First-principles data

| Compound | Space group | Case | Functional | Remark | Result |
|---|---|---|---|---|---|
| OH adsorbed on Rh(111) precovered with 11.9 O per nm² | - | 1.01 nm² cell | optB88-vdW//rev-vdW-DF2 | the same calculation in rev-vdW-DF2 missed its lab check on clean surfaces | formation energy (against H2O(g) and H2(g)) 0.76 eV; change in adsorption energy from the clean surface (positive if weaker) 0.81 eV |
| a-Al₂O₃ with a surface OH coverage of 7.2 per nm² | - | reaction OH* + phenol → OPh* + H2O, cell footprint 1.11 nm² | optB88-vdW//r2SCAN+rVV10 | not checked against measurements; one patch of a glass that a learned potential made; other bonds change too; the slab has a lower form | reaction energy (from the separated reactants to the separated products) -0.64 eV; desorption energy of the gaseous product 0.16 eV |
| bixbyite In₂O₃ | Ia3̄ | zinc substituting for indium (Zn_{In}), most favourable atomic arrangement for each defect charge | DFT (r2SCAN) | not checked against measurements | lowest principal value of the elastic dipole (positive if it expands the crystal) (charge -1, Fermi level at the valence band top) -4.3 eV; middle principal value of the elastic dipole (positive if it expands the crystal) (charge -1, Fermi level at the valence band top) -4.3 eV; highest principal value of the elastic dipole (positive if it expands the crystal) (charge -1, Fermi level at the valence band top) -3.4 eV |
| the reaction PH* → H* + P* on Co/Si-terminated CoSi(100) | - | - | RPBE//rev-vdW-DF2 | not checked against measurements | reaction energy (each species adsorbed separately) -0.10 eV |
| low-density a-InGaZnO₄ (ρ = 5.24 g/cm³) | - | O atom (bonded to 2 In and 1 Zn; 2.88 Å from the defect) at an O vacancy (charge 0; the missing O was bonded to 2 In, 1 Ga and 1 Zn; nearest metals Ga at 1.6 Å, Zn at 1.7 Å, In at 2.5 Å, In at 3.2 Å and Ga at 3.8 Å) | HSE06 on r2SCAN geometries | such values missed their lab check; a learned potential made the glass; the sign means little, as η is near 1 | quadrupole coupling C_Q of ¹⁷O 4.70 MHz |
| amorphous ternary oxide containing indium and gallium in a mole ratio of 3 to 1 | - | O atom (bonded to 3 In; 3.44 Å from the defect) at interstitial H (charge +1; as a hydroxyl; nearest metals In at 2.6 Å, In at 2.7 Å, In at 2.8 Å, In at 2.9 Å and In at 3.0 Å) | HSE06 on r2SCAN geometries | such values missed their lab check; a learned potential made the glass; includes a lasting rearrangement of the glass | quadrupole coupling C_Q of ¹⁷O 3.96 MHz |
| gaseous MoO(OMe) | - | name: methoxooxomolybdenum | ωB97M-V//ωB97X-D3(BJ) | - | Mo 5s share of the extra electron's orbital in the relaxed anion 66 %; Mo 4d share of the extra electron's orbital in the relaxed anion 26 %; O 2p share of the extra electron's orbital in the relaxed anion 5 %; root-mean-square radius of the extra electron's orbital in the relaxed anion 2.2 Å |
| clean W(110) | - | reaction [CH2O]* + HfCp(NMe2)3 → NMe2* + [CH2O]Hf(C5H5)(NMe2)2* (HfCp(NMe2)3 = (cyclopentadienyl)tris(dimethylamido)hafnium) at a full inhibitor layer of trimethoxy(propyl)silane (bound by Si(nPr)(OMe)3 → SiC5H13O2* + CH2O* + ½ H2; 2.0 per nm²), surface cell area 1.48 nm², p = 10 Pa | transition-state theory on r2SCAN+rVV10 | not checked against measurements; from a constrained structure, not a true saddle; the final products' energy is unknown; with estimated vibrations | log10 of the net rate per site in s⁻¹, ignoring competing reactions (150 °C) -31.4; log10 of the net rate per site in s⁻¹, ignoring competing reactions (250 °C) -26.8; log10 of the net rate per site in s⁻¹, ignoring competing reactions (350 °C) -23.6 |
| interstitial H in amorphous In-Ga-Zn oxide (In:Ga:Zn = 1:1:4) | - | mean over 9 sites with 2 Zn around the site, Fermi level at the conduction band minimum, against ½H2 | hybrid DFT (HSE06) | a learned potential made the glass; not checked against measurements | formation energy (charge -1, counting only the hydride at -1) 0.92 eV |
| clean Ru(0001) surface versus an a-SiO₂ surface with 4.1 OH groups per nm² | - | initial uptake of RuO4 after the inhibitor thiophene (100 Pa; a layer with a one-molecule gap in each cell wherever it stays), under 10 Pa of precursor | transition-state theory on r2SCAN+rVV10 (no better than guessing on published processes) | this method missed its lab check on sticking probabilities; first steps on ideal surfaces, not a film's selectivity; one patch of a glass that a learned potential made; the limits are for a further step that takes 1 s or no time; the slab has a lower form; this approach missed its lab check on selectivity; uptake on Ru(0001) may be too high | lower limit of log10 of the uptake rate on Ru(0001) over that on SiO2 (150 °C) 11.3; lower limit of log10 of the uptake rate on Ru(0001) over that on SiO2 (250 °C) 10.0; lower limit of log10 of the uptake rate on Ru(0001) over that on SiO2 (350 °C) 9.1; upper limit of log10 of the uptake rate on Ru(0001) over that on SiO2 (150 °C) 23.4; upper limit of log10 of the uptake rate on Ru(0001) over that on SiO2 (250 °C) 22.0; upper limit of log10 of the uptake rate on Ru(0001) over that on SiO2 (350 °C) 21.1 |
| single Ga atom inserted into the a-Si:H network at 10 at.% H | - | q = +1, mean over supercells | DFT (r2SCAN) | a learned potential made the glass; a saddle is unconfirmed | net spin moment (at the transition state of migration) 0 μB; distance from Ga to its nearest atom (at the transition state of migration) 2.25 Å; strain energy of the glass (at the transition state of migration) 0.77 eV |
| clean Si(111)-2×2 with adatoms | - | band of the symmetric Sn-H stretch of SnH3 bonded to Si (one mode per cell) at the reacting site after the step SnH4(g) → SnH3* + H* (at an adatom and the nearest rest atom (bare Si and bare Si)), cell covering 1.5 square nanometres | DFT (PBEsol) | the product may have lower forms | harmonic wavenumber 1848 cm-1 |
| RuAl | Pm-3m | Al vacancy | RPBE + dilute-defect thermodynamics with r2SCAN vibrations | the same calculation in r2SCAN missed its lab check on diffusion in compounds; uses lower magnetic states in which it wasn't relaxed | log10 of the equilibrium concentration per lattice site at 400 °C (stoichiometric crystal) -21.6; log10 of the equilibrium concentration per lattice site at 400 °C (0.2 at.% excess Al) -24.0; log10 of the equilibrium concentration per lattice site at 400 °C (0.2 at.% excess Ru) -19.3 |
| amorphous Si₃N₄ film surface with NH₂ and NH site densities of 4.3 and 4.3 nm⁻², respectively | - | reaction N-H* + Ru(acac)3 → N-Ru(acac)2* + Hacac (Ru(acac)3 = tris(acetylacetonato)ruthenium) at a full inhibitor layer of acetic acid (bound by AcOH + NH2* → C2H3O2* + NH3; 4.3 per nm²), surface cell area 1.16 nm², p = 10 Pa | transition-state theory on optB88-vdW//r2SCAN+rVV10 | not checked against measurements; crowded by its periodic images; from a constrained structure, not a true saddle; its edge-sharing tetrahedra may be unusually reactive; one patch of a glass that a learned potential made; the slab has a lower form; with estimated vibrations | Arrhenius activation energy of the reaction from the adsorbed state (250 °C) 3.84 eV; log10 of the rate constant of the reaction from the adsorbed state in s⁻¹ (250 °C) -25.4 |
| Si–N scission reaction between F⁻ and a water-solvated silicon nitride cluster (Si(OH)₃-NHSiH₃) | - | 1 further explicit water, etchant at 1 mol/L, associative path | r2SCAN-D4/SMD//B3LYP-D4 | this method missed its lab check; with so few waters the separated reactants lie too high, so the etchant seems too reactive | Gibbs energy of the reactant complex relative to the separated reactants (25 °C) -22.9 kJ/mol; Gibbs energy of the first transition state relative to the separated reactants (Si-F forms, 25 °C) -0.8 kJ/mol; Gibbs energy of the first intermediate relative to the separated reactants (adduct, 25 °C) -16.3 kJ/mol; Gibbs energy of the second intermediate relative to the separated reactants (adduct, 25 °C) 23.5 kJ/mol; Gibbs energy of the product complex relative to the separated reactants (25 °C) -36.8 kJ/mol |
| free pair of neutral niobium and platinum atoms | - | head-on impact, CM-frame energies, lowest electronic state obtained | scalar-relativistic MP2 | not checked against measurements; lacks spin-orbit coupling, which matters here | distance of closest approach (at 30 eV) 1.400 Å; distance of closest approach (at 100 eV) 1.176 Å |
| bare (010) surface plane of NiSi (Pnma indexing, shortest cell edge along b) | - | reaction aniline → NHPh* + H* (by N-H scission), cell footprint 1.13 nm² | r2SCAN+rVV10 | this method missed its lab check on barriers; the slab has a lower form | activation barrier (from the adsorbed state) 1.00 eV; transition-state energy (relative to the separated reactants) -1.29 eV |
| AlHMe2 adsorbed on α-cristobalite SiO2(101) with 2.4 OSiMe3 and 2.4 OH per nm² | - | undissociated, 0.61 molecules/nm² | RPBE-D3//r2SCAN+rVV10 | not checked against measurements; distant slab atoms move, so it may depend on the cell's size; one of several forms of this termination; counts from the monomer, though the vapour can be largely dimers | adsorption energy (negative if bound) -0.88 eV |
| the gas-phase dissociative ionization e⁻ + BH2I → BH2 + I⁺ + 2 e⁻ | - | - | CCSD(T)//ωB97X-D3(BJ) | not checked against measurements | thermochemical threshold energy at 0 K 13.91 eV |
| rutile TiO2 with 2 Al for Ti and 1 O vacancy in 8 formula units | - | lowest arrangement found, (110) film strained 50% of the way to the lattice of IrO2, space group Cm, the ideal rutile cell's axes a ≤ b | r2SCAN+rVV10 | not checked against measurements; undoped rutile TiO2 comes out much too soft; includes local shifts around the defects | mean polar displacement of Ti along a 0.035 Å; mean polar displacement of Ti along b 0.035 Å; mean polar displacement of Ti along c 0.082 Å; ionic polarization from formal charges 14.9 μC/cm² |
| monolayer MoS₂ capped with amorphous Al₂O₃ | - | O atom (bonded to 1 H at 0.95 Å and 2 Al at 1.77 to 1.98 Å; 3.0 Å from the defect's centre; 2.2 Å into the amorphous Al2O3 from the interface) at an O dangling bond (backed by one Al) with F in place of the O (charge 0; 0.8 Å into the amorphous Al2O3 from the interface) in a stack | HSE06 ΔSCF on HSE06+D3(BJ) geometries | atoms' shifts narrowly missed their lab check; one small model of the interface | core-level O 1s binding-energy shift (relative to the same atom without the defect) 0.58 eV |
| hydroxylated monoclinic ZrO2(-111), with 4.5 bridging OH per nm² | - | tetrakis(dimethylamido)molybdenum adsorbed, 1.33 nm² cell | transition-state theory on optB88-vdW//r2SCAN+rVV10 | not checked against measurements; includes a rearrangement of the surface | Arrhenius activation energy of molecular desorption (250 °C) 1.21 eV; log10 of the rate constant of molecular desorption in s⁻¹ (150 °C) 8.0; log10 of the rate constant of molecular desorption in s⁻¹ (250 °C) 10.8; log10 of the rate constant of molecular desorption in s⁻¹ (350 °C) 12.6 |
| loss of Cl⁻ from TeCl₄ on gas-phase electron attachment to leave neutral TeCl₃ | - | - | ωB97M-V//ωB97X-D3(BJ) | not checked against measurements | thermochemical threshold energy at 0 K -1.12 eV |
| gaseous ZrOI | - | name: iodooxozirconium | ωB97X-D3(BJ) | - | Zr-O distance 1.719 Å; Zr-I distance 2.691 Å; I-Zr-O angle 113 degrees |
| the reaction C2H4* + O* → CH2CH* + OH* on Ru(10-15) | - | - | rev-vdW-DF2 | this method missed its lab check | activation barrier from the separately adsorbed reactants 1.68 eV |
| 3C-SiC | F4̄3m | molybdenum substituting for silicon (Mo_{Si}), charge state +2, free-carrier scattering neglected, defect concentration 1 × 10²⁰ cm⁻³ | r2SCAN + T-matrix and Boltzmann transport | this method missed its lab check on dopants that give free carriers; the defect's scattering is probably a little low; may not be converged in the phonon mesh | lattice thermal conductivity at 300 K (with only the defect's force-constant change) 328 W/(m K) |
| isolated N⁰–N⁰ atom pair | - | lowest electronic state found, unrestricted calculation | scalar-relativistic ωB97M-V | unlike r2SCAN's | net number of unpaired spins (0.05 Å apart) 0.00; net number of unpaired spins (0.25 Å apart) 0.00; net number of unpaired spins (0.3 Å apart) 0.00 |
| an extra Cu atom in amorphous Ni55W45 | - | relaxed from the largest voids, mean over sites | DFT (r2SCAN) | a learned potential made the glass | Bader charge of Cu (at rest) -0.22 e; Bader volume of Cu (at rest) 11.5 Å³; magnetic moment of Cu (at rest) 0.0 μB; distance from Cu to its nearest atom (at rest) 2.35 Å |
| LuRuB₂ | Pnma | structure optimized with r2SCAN, axes chosen so that c > a > b | r2SCAN + Boltzmann transport with a constant relaxation time | this method missed its lab check on Hall coefficients for a constant mean free path | ordinary weak-field Hall coefficient at 295 K (negative if electron-like) (field along a) 2.92 ×10⁻¹⁰ m³/C; ordinary weak-field Hall coefficient at 295 K (negative if electron-like) (field along b) 4.85 ×10⁻¹⁰ m³/C; ordinary weak-field Hall coefficient at 295 K (negative if electron-like) (field along c) 4.60 ×10⁻¹⁰ m³/C; ordinary weak-field Hall coefficient at 295 K (negative if electron-like) (averaged over directions) 4.13 ×10⁻¹⁰ m³/C |
| amorphous In-Ga-Zn oxide (In:Ga:Zn = 2:1:1) | - | O atom (bonded to 3 In and 1 Zn; 3.38 Å from the defect) at interstitial H (charge -1; as a hydroxyl; nearest metals Zn at 2.5 Å, Ga at 2.8 Å, In at 2.8 Å, In at 3.0 Å and In at 3.0 Å) | DFT (r2SCAN) | such values missed their lab check; a learned potential made the glass; it may ionize in a larger cell; metals trap two of the electrons, and in HSE06 such forms are almost never as stable as charge +1 | quadrupole coupling C_Q of ¹⁷O -2.44 MHz; field-gradient asymmetry η 0.31 |
| Y-substituted polar orthorhombic Hf₀.₅Zr₀.₅O₂ with Y on 6.25% of cation sites, having compensating vacancies on 1.56% and uncompensated vacancies on 1.56% of its O sites | - | zero external stress, random alloy modelled by one Hf₁₅Zr₁₅Y₂O₆₂ SQS | r2SCAN+rVV10 | - | density 8.002 g/cm³; effective polar phonon frequency 304 cm-1 |
| the gas-phase ion-pair formation e⁻ + AcOEt → CH3CHOC(O)CH3⁺ + H⁻ + e⁻ | - | parent molecule: ethyl acetate | B2GP-PLYP-D3(BJ)//ωB97X-D3(BJ) | not checked against measurements | thermochemical threshold energy at 0 K 10.13 eV |